Lu4HfO4Se4 (C2/m)
functional: GGA-PBE
ΔEf: -2.7 eV per atom